Crystal, System, Theory, Remark, "ΔEB(Ga 1s, initial state) with respect to the pristine-film Ga average [eV]", Initial-state Ga 1s core-level shift (CLS) from the same atom's binding energy in the pristine structure [eV]
amorphous InGaZnO4, "Ga atom (bonded to 4 O; 3.89 Å from the defect) at an O vacancy (charge 0; the missing O was bonded to 2 In and 1 Ga; nearest metals In at 1.9 Å, In at 1.9 Å, Ga at 3.0 Å, In at 3.1 Å and Ga at 3.5 Å)", DFT-r2SCAN, not checked against measurements; a learned potential made the glass; with the core hole its sign may differ, -0.18, -0.04